First-principles data

- RbNa2NbO4 [I-42m]: r²SCAN net magnetic moment μ 0.00 μB per atom
- Pb2MgBr2F4 [P4mm]: r2SCAN+rVV10 formation energy from the elements -2.37 eV/atom